Calculated properties

Compound	Case	Method	Remark	Result
perovskite CaTiO$_{3}$ with 4 Ca replaced by Na and 4 Ti by Ta in a supercell of 8 formula units	one SQS supercell relaxed to zero stress, P1 symmetry, pseudocubic a ≤ b ≤ c	PBEsol on r²SCAN+rVV10 geometries	not checked against measurements	a-axis Born effective charge averaged over the Ca atoms 2.39 e; site-averaged b-axis Born effective charge of calcium 2.44 e; site-averaged BEC of Ca along c 2.39 e; a-axis Born effective charge averaged over the Na atoms 1.10 e; site-averaged b-axis Born effective charge of sodium 1.08 e; site-averaged BEC of Na along c 1.12 e
perovskite CaTiO$_{3}$ with 1 Ca replaced by Ba and 1 Ti by Zr in a supercell of 8 formula units	one SQS supercell relaxed to zero stress, P1 symmetry, pseudocubic a ≤ b ≤ c	PBEsol on r²SCAN+rVV10 geometries	not checked against measurements	a-axis Born effective charge averaged over the Ca atoms 2.52 e; site-averaged b-axis Born effective charge of calcium 2.53 e; site-averaged BEC of Ca along c 2.53 e; a-axis Born effective charge averaged over the Ba atoms 2.64 e; site-averaged b-axis Born effective charge of barium 2.85 e; site-averaged BEC of Ba along c 2.67 e